DFT results

## gaseous MoCl3Br2⁺, cation of: dibromotrichloromolybdenum
ωB97M-V//ωB97X-D3(BJ) results
remark: a ground state's spin is unsure
ground-state spin multiplicity: 1

## Si(111), with one H on each top Si atom, etch step (*Si)3SiH + MeOH(g) → (*Si)3Si(OCH3) + H2(g) (MeOH replacing H), 1.15 nm² cell
r²SCAN+rVV10 results
length of the new Si-O bond in the product: 1.65 Å

## a-InGaZnO4 cooled at a rate of 3 × 10¹² K/s, Ga atom (bonded to 4 O; 2.25 Å from the defect) at interstitial H (charge -1; as a hydroxyl; nearest metals Ga at 2.2 Å, In at 2.5 Å, Zn at 2.6 Å, Ga at 2.7 Å and Ga at 2.8 Å)
HSE06 on r²SCAN geometries results
remark: such values missed their lab check; a learned potential made the glass; it may ionize in a larger cell; metals trap two of the electrons, and in HSE06 such forms are almost never as stable as charge +1; includes a lasting rearrangement of the glass
quadrupole coupling C_Q of ⁷¹Ga: 9.6 MHz

## NH3 adsorbed on Ir(111) with a precoverage of 5.8 NH nm⁻², lateral cell area: 1.03 nm²
rev-vdW-DF2 results
shortest bond from adsorbate N to surface Ir: 2.17 Å
longest N-H bond length within the adsorbate: 1.03 Å

## Tb-doped polar orthorhombic ZrO2 (Pca2₁) with Tb on 6.25% of cation sites and charge-compensating vacancies on 1.56% of O sites, fully relaxed, one Zr30Tb2O63 special quasirandom structure (SQS), single-domain, x_1 along the long axis and x_3 along P, with P referenced to fluorite
r²SCAN+rVV10 results
remark: not checked against measurements
elastic constant C44: 76 GPa
elastic constant C55: 77 GPa
elastic constant C66: 111 GPa

## amorphous Al2O3 surface bearing 7.2 OH groups per nm², reaction O-[C3H7Cl2Si]* + MoO2Cl2 → O-MoOCl2(O[C3H7Cl2Si])* at a full inhibitor layer of trichloro(propyl)silane (bound by Si(nPr)Cl3 + H* → SiC3H7Cl2* + HCl; 2.7 per nm²), less one molecule per cell,, cell footprint 1.11 nm², gas pressure set to 10 Pa
transition-state theory on r²SCAN+rVV10 results
remark: not checked against measurements; from a constrained structure, not a true saddle; one patch of a glass that a learned potential made; the product can fall back, so it assumes a further step that takes 1 s; the slab has a lower form; with estimated vibrations
log10 of the net rate per site in s⁻¹, ignoring competing reactions (250 °C): -5.6
log10 of the net rate per site in s⁻¹, ignoring competing reactions (400 °C): -7.5
log10 of the net rate per site in s⁻¹, ignoring competing reactions (550 °C): -8.8

## loss of one H atom from adsorbed CH3CH2CH2CH to the surface, forming CH3CH2CH2C* and H*, on Si-terminated WSi2(112) in the tetragonal phase
RPBE//rev-vdW-DF2 results
activation barrier from the adsorbed reactant: 0.80 eV

## gaseous iPr, name: isopropyl radical
ωB97X-D3(BJ) results
Hirshfeld charge on each CH3 group: 0.01 e
Hirshfeld charge on the CH group: -0.03 e
Hirshfeld spin population on each CH3 group: 0.13
Hirshfeld spin population on the CH group: 0.73

## near-interface Si dangling bond backed by three N, Si3N4 on the polar faces of GaN, 5.1 Å into the amorphous Si3N4 from interface 2, the N face, (000-1), of GaN against Si3N4, total charge 0, reaction: Si• + H2 → Si-H + H
LC-ωPBE results
remark: one path at one site in one model; not checked against measurements
forward barrier: 0.44 eV
reverse barrier: 0.24 eV
reaction energy (final less initial state): 0.20 eV

## α-quartz silicon dioxide, potassium interstitial defect, net magnetization 1 μB (q = 0), 0 μB (q = -1), metastable geometry for q = 0
HSE06 results
remark: one charge is never the lowest (negative U); such values missed their lab check
emission width at 0 K (hole capture at charge -1): 0.67 eV

## the aqueous cleavage of the Nb-O bond of NbO(OH)2-ONbO(OH)2 (a cluster model of Nb2O5) by H2O2 (keeping its O-O bond), 3 further explicit waters, etchant at 1 mol/L, a path on which the metal first binds the new group
PBE0-D3(BJ)/SMD//B3LYP-D4 results
remark: this method missed its lab check; the metal has fewer neighbors than in many solids, so may react far more easily than its film; the metal may hold too few waters; ωB97M-V's barriers on metals are below measured ones; forms with a further bridge, which can be much lower, were left out
Gibbs energy barrier at 25 °C (largest rise from the reactants or any minimum reached first): 21.9 kJ/mol
log10 of the Eyring rate per bond in s⁻¹ (25 °C, 1 mol/L of etchant): 8.9

## an O vacancy with added 2 H near the interface of amorphous HfO2 on amorphous In2O3, 6.5 Å into the amorphous In2O3 from interface 1
HSE06 results
remark: one site in one model; a lower structure may be missing; the passivant doesn't stay bonded at the defect; a nearby site is lower; a lower state of another sort isn't counted; includes a wider rearrangement of the stack; an unsure charge correction; not checked against measurements
binding energy (positive if bound) relative to 2 separate atoms of interstitial H 4.9 Å into the amorphous In2O3 (Fermi level at the VBM of amorphous In2O3): 0.14 eV
binding energy (positive if bound) relative to 2 separate atoms of interstitial H 4.9 Å into the amorphous In2O3 (Fermi level at mid-gap of amorphous In2O3): 0.14 eV
binding energy (positive if bound) relative to 2 separate atoms of interstitial H 4.9 Å into the amorphous In2O3 (Fermi level at the CBM of amorphous In2O3): 0.14 eV

## the gas-phase reaction ReO3(OMe) → ReO3 + OMe
r²SCAN-D4//PBE0-D3(BJ) results
remark: not checked against measurements
bond dissociation enthalpy at 298 K: 399.3 kJ/mol

## RuF(ads) on B-precovered Ru(0001) with an B areal density of 23.6 × 10^14 cm⁻², lateral cell area: 1.02 nm²
rev-vdW-DF2 results
remark: the layer has a lower arrangement that the search missed; the search may have missed a lower arrangement of the layer
net Bader charge on the adsorbate: -0.57 e
work function change on adsorption: -0.14 eV
highest harmonic wavenumber of the adsorbate: 562 cm-1

## clean (111) facet of Cu, reaction [C11H19O2]* + Hf(NMe2)4 → NMe2* + [C11H19O2]Hf(NMe2)3* (Hf(NMe2)4 = tetrakis(dimethylamido)hafnium) at a full inhibitor layer of 2,2,6,6-tetramethyl-3,5-heptanedione (enol) (bound by Hthd → C11H19O2* + ½ H2; 1.3 per nm²), cell footprint 1.48 nm², gas pressure set to 10 Pa
transition-state theory on r²SCAN+rVV10 results
remark: not checked against measurements; an unconfirmed saddle; with estimated vibrations
log10 of the prefactor of the reaction from the adsorbed state in s⁻¹ (250 °C): 9.9
log10 of the rate constant of the reaction from the adsorbed state in s⁻¹ (250 °C): 12.0
log10 of the forward rate per site in s⁻¹, ignoring the reverse reaction (250 °C): 4.1

## gas-phase ion-pair formation e⁻ + ZrCpCl2 → ZrCpCl⁺ + Cl⁻ + e⁻
PBE0-D3(BJ)//ωB97X-D3(BJ) results
remark: not checked against measurements
thermochemical threshold energy at 0 K: 7.85 eV

## the gas-phase reaction SeCl(NiPr2) → SeCl + NiPr2
ωB97M-V//PBE0-D3(BJ) results
remark: not checked against measurements
bond dissociation enthalpy at 298 K: 223.9 kJ/mol
Gibbs energy of reaction at 298 K and 1 bar: 171 kJ/mol
Gibbs energy of reaction at 500 K and 1 bar: 135 kJ/mol
Gibbs energy of reaction at 700 K and 1 bar: 99 kJ/mol

## hydrogen incorporated interstitially at the boundary between (101) twins in the C54 phase of TiSi2, 1.24 at./nm² of solute, a < b < c
r²SCAN results
remark: not checked against measurements; the solute's site lies off the boundary plane
segregation energy from the same sort of site in bulk TiSi2 (negative if bound) (most stable site): 0.10 eV

## gas-phase dissociative ionization e⁻ + SiMe3(NiPr2) → SiMe2(NiPr2)⁺ + CH3 + 2 e⁻
B2GP-PLYP-D3(BJ)//ωB97X-D3(BJ) results
remark: not checked against measurements
thermochemical threshold energy at 0 K: 8.89 eV

## bare (100) face of TiN vs. amorphous SiO2 with 4.1 OH per nm², initial uptake of tetrakis(dimethylamido)molybdenum after the inhibitor aniline (100 Pa; a layer with a one-molecule gap in each cell wherever it stays), 10 Pa precursor partial pressure
transition-state theory on rev-vdW-DF2//r²SCAN+rVV10 (no better than guessing on published processes) results
remark: this method missed its lab check on sticking probabilities; first steps on ideal surfaces, not a film's selectivity; one patch of a glass that a learned potential made; the slab has a lower form; this approach missed its lab check on selectivity; uptake on SiO2 may be too high; uptake on TiN(100) is rough
log10 of the uptake rate on TiN(100) over that on SiO2 (150 °C): -24.4
log10 of the uptake rate on TiN(100) over that on SiO2 (250 °C): -21.8
log10 of the uptake rate on TiN(100) over that on SiO2 (350 °C): -20.0

## amorphous HfO2 surface bearing 6.7 OH groups per nm², reaction C11H19O2* + H* → Hthd at a full inhibitor layer of 2,2,6,6-tetramethyl-3,5-heptanedione (enol) (bound by Hthd + OH* → C11H19O2* + H2O; 1.7 per nm²), slab cell with a surface area of 1.19 nm²
transition-state theory on ωB97M-V//r²SCAN+rVV10 results
remark: r2SCAN+rVV10 missed its lab check on layers' densities and losses; one patch of a glass that a learned potential made
log10 of the net rate per site in s⁻¹, ignoring competing reactions (150 °C): -6.1
log10 of the net rate per site in s⁻¹, ignoring competing reactions (250 °C): -1.3
log10 of the net rate per site in s⁻¹, ignoring competing reactions (350 °C): 1.9
log10 of the net rate per site in s⁻¹, ignoring competing reactions (450 °C): 4.0

## initially bare m-ZrO2(-111) at an oxygen replacement density of 5.3 nm⁻², with 2 Br taking the place of each O, removal of one surface atom as ZrBr4(g), A = 1.33 nm² per surface cell
rev-vdW-DF2//r²SCAN+rVV10 results
remark: not checked against measurements; a rebuilt layer, which a real surface needn't reach; an upper bound
removal energy (at the easiest site found, with any ligands taken from the surface): 2.93 eV

## Mg2Ir5ZnB2 in P4/mbm, r2SCAN structure
HSE06 + Boltzmann transport with a constant mean free path results
remark: the same calculation in r2SCAN missed its lab check; a component's sign depends on the scattering that is assumed; so anisotropic that a polycrystal's value can lie far from the mean
ordinary weak-field Hall coefficient at 295 K (negative if electron-like) (field along a): 2.50 ×10⁻¹⁰ m³/C
ordinary weak-field Hall coefficient at 295 K (negative if electron-like) (field along c): -2.40 ×10⁻¹⁰ m³/C
ordinary weak-field Hall coefficient at 295 K (negative if electron-like) (averaged over directions): 0.870 ×10⁻¹⁰ m³/C

## adsorbate-free Si(001)-(2×1) with one C atom immediately below the reaction site, reaction PH3(g) → PH2* + H* (dissociative adsorption) at the two atoms of one dimer (bare Si and bare Si), lateral cell area of 2.36 nm²
r²SCAN+rVV10 results
P-Si distance at the transition state (a bond that the reaction forms): 2.29 Å
H-Si distance at the transition state (a bond that the reaction forms): 2.15 Å
P-H distance at the transition state (a bond that the reaction breaks): 1.54 Å
lower bound on the transition state's imaginary frequency: 914 cm-1